- T′-lanthanum cuprate: r²SCAN+U+rVV10 bulk modulus 143 GPa; vs experiment: La2CuO4 (Cmce): bulk modulus = 122 GPa (ceramic, corrected to zero porosity)
- NaCuO2 (sodium cuprate(III)) (No. 14): r²SCAN+U+rVV10 bulk modulus 81 GPa
- Ba3Y2Ge3O12 (No. 230): DFT (r2SCAN) bulk modulus 110 GPa
- B2 ScPt (No. 221): DFT (r2SCAN) bulk modulus 151 GPa